Computed values

At the r2SCAN+rVV10 shifted to the HSE06 gap level, C14H13BrN2OS (space group P-1) shows an onset of direct absorption at 1 per μm of 3.51 eV, a calculated onset above band gap of 0.03 eV, an onset of direct absorption at 10 per μm of 3.60 eV, a direct absorption at 589 nm of 0.00 per μm and an efficiency of an ideal solar cell 0.5 μm thick by direct absorption of 1.2 %.
According to r2SCAN shifted to the HSE06 gap, Li3CuSe2 (space group Ibam) has an onset of direct absorption at 1 per μm of 3.65 eV, a calculated onset above band gap of 0.53 eV, an onset of direct absorption at 10 per μm of 4.14 eV, a direct absorption at 589 nm of 0.00 per μm and an efficiency of an ideal solar cell 0.5 μm thick by direct absorption of 1.1 %.
At the r2SCAN+rVV10 shifted to the HSE06 gap level, C2H10Co2F4N2O6P2 (space group C2/c) shows an onset of direct absorption at 1 per μm of 4.90 eV, a calculated onset above band gap of 0.00 eV, an onset of direct absorption at 10 per μm of 8.87 eV, a direct absorption at 589 nm of 0.00 per μm and an efficiency of an ideal solar cell 0.5 μm thick by direct absorption of 0.0 %.
According to r2SCAN shifted to the HSE06 gap, Mg2(SeO3)F2 (space group Pnma) has an onset of direct absorption at 1 per μm of 6.88 eV, a calculated onset above band gap of 0.07 eV, an onset of direct absorption at 10 per μm of 7.05 eV, a direct absorption at 589 nm of 0.00 per μm and an efficiency of an ideal solar cell 0.5 μm thick by direct absorption of 0.0 %.